Calculated properties

r²SCAN+rVV10//rev-vdW-DF2 run on the reaction Ir(cyclo[C(CH2)CHCHCHCH])(cod)* → Ir(cod)* + cyclo[C(CH2)CHCHCHCH]* on Ir(100), cod: 1,5-cyclooctadiene (remark: this method puts whole depositions too far uphill; an adsorbate's ring lies on the surface, and has nearly left its metal) finished: reaction energy relative to isolated adsorbed species, without coadsorbate interactions = -0.92 eV
PBE0-D3(BJ) on r²SCAN+rVV10 geometries run on Zr2Al2O7 glass, reaction Al-O + HCl → Al-Cl + H-O of one molecule with one Al-O bond, one reaction site chosen for a low transition state: 1.85 Å bond, attacked Al 5-fold coordinated by O, leaving O linked to 1 Al and 3 Zr, making angles of 91°, 101° and 110° with the bond (remark: the same calculation in r2SCAN+rVV10 missed its lab check on reaction energies; a learned potential made the glass; other bonds change too; the search is unsure in glasses with a metal; the molecule falls apart with no barrier; the attacked bond doesn't fully break) finished: ΔEr with respect to the isolated gas molecule and the empty glass host (exothermic if < 0) = 0.18 eV
r²SCAN+rVV10//rev-vdW-DF2 run on reaction cyclo[CH2CHCHCHCHCH]* → C6H6* + H* on Si/Ti-terminated C54-TiSi2(131) (axes a < b < c) (remark: not checked against measurements) finished: reaction energy relative to isolated adsorbed species, without coadsorbate interactions = -0.33 eV
r²SCAN+rVV10//rev-vdW-DF2 run on reaction O2* → 2 O* on Al/Cu-terminated θ-CuAl2(101) (remark: not checked against measurements) finished: reaction energy relative to isolated adsorbed species, without coadsorbate interactions = -5.41 eV